First-principles data

YAu6Al (C2/m); r²SCAN; average Bader charge of Y: 1.85 e; average Bader charge of Au: -0.61 e; average Bader charge of Al: 1.80 e
ScZrFe4 (F-43m); r²SCAN; average Bader charge of Sc: 1.43 e; average Bader charge of Zr: 1.28 e; average Bader charge of Fe: -0.68 e
Au5Ge (C2); r²SCAN; average Bader charge of Au: -0.10 e; average Bader charge of Ge: 0.52 e
Ca2Ir2Al (C2/c); r²SCAN; average Bader charge of Ca: 1.35 e; average Bader charge of Ir: -2.20 e; average Bader charge of Al: 1.69 e
Cu2Ge2As3P (C2); r²SCAN; average Bader charge of Cu: 0.24 e; average Bader charge of Ge: 0.51 e; average Bader charge of As: -0.33 e; average Bader charge of P: -0.52 e
NdBi2O4Cl (P4/mmm); r²SCAN; average Bader charge of Nd: 2.25 e; average Bader charge of Bi: 1.89 e; average Bader charge of O: -1.31 e; average Bader charge of Cl: -0.78 e
Ti5Co6Zn (Immm); r²SCAN; average Bader charge of Ti: 1.35 e; average Bader charge of Co: -1.11 e; average Bader charge of Zn: -0.07 e
NH4Be2(BO3)F2 (ABBF) (R3); r²SCAN+rVV10; average Bader charge of N: -1.15 e; average Bader charge of H: 0.50 e; average Bader charge of Be: 1.77 e; average Bader charge of B: 2.43 e; average Bader charge of O: -1.69 e; average Bader charge of F: -0.88 e
RbCuRuF6 (C2/c); r²SCAN; average Bader charge of Rb: 0.94 e; average Bader charge of Cu: 1.38 e; average Bader charge of Ru: 1.85 e; average Bader charge of F: -0.69 e
YAg3Al (P21/m); r²SCAN; average Bader charge of Y: 1.71 e; average Bader charge of Ag: -0.90 e; average Bader charge of Al: 0.99 e
Y2MgRuC (P4/mmm); r²SCAN; average Bader charge of Y: 1.52 e; average Bader charge of Mg: -0.04 e; average Bader charge of Ru: -1.41 e; average Bader charge of C: -1.59 e
α-lithium nitride; r²SCAN; average Bader charge of Li: 0.84 e; average Bader charge of N: -2.53 e
RbHf2(PO4)3 (R-3c); r²SCAN; average Bader charge of Rb: 0.91 e; average Bader charge of Hf: 2.86 e; average Bader charge of P: 3.92 e; average Bader charge of O: -1.53 e
Y16Se16F15 (Pm); r²SCAN; average Bader charge of Y: 2.12 e; average Bader charge of Se: -1.34 e; average Bader charge of F: -0.84 e
La3N2Se (Cmcm); r²SCAN; average Bader charge of La: 1.66 e; average Bader charge of N: -1.74 e; average Bader charge of Se: -1.48 e
C14H18N2OS (P-1); r²SCAN+rVV10; average Bader charge of C: 0.18 e; average Bader charge of H: 0.07 e; average Bader charge of O: -1.22 e; average Bader charge of N: -1.33 e; average Bader charge of S: -0.01 e
LiAc2NpS5 (Cmc21); r²SCAN; average Bader charge of Li: 0.88 e; average Bader charge of Ac: 2.08 e; average Bader charge of Np: 1.86 e; average Bader charge of S: -1.38 e
Sc8C3N (R-3m); r²SCAN; average Bader charge of Sc: 1.44 e; average Bader charge of C: -2.33 e; average Bader charge of N: -2.02 e
zinc-blende boron phosphide; r²SCAN; average Bader charge of B: 0.64 e; average Bader charge of P: -0.64 e
V2O3 (P-1); r²SCAN+U; average Bader charge of V: 1.93 e; average Bader charge of O: -1.29 e
KVO2(SO4)·3H2O (P21); r²SCAN; average Bader charge of K: 0.90 e; average Bader charge of V: 2.30 e; average Bader charge of H: 0.63 e; average Bader charge of S: 4.08 e; average Bader charge of O: -1.23 e
VCo4Ga5 (P4/mmm); r²SCAN; average Bader charge of V: 0.64 e; average Bader charge of Co: -0.33 e; average Bader charge of Ga: 0.14 e
Cs2SnS14 (P21/c); r²SCAN+rVV10; average Bader charge of Cs: 0.85 e; average Bader charge of Sn: 1.54 e; average Bader charge of S: -0.23 e
TlScIn2Cl6 (R-3); r²SCAN+rVV10; average Bader charge of Tl: 0.75 e; average Bader charge of Sc: 2.00 e; average Bader charge of In: 0.81 e; average Bader charge of Cl: -0.73 e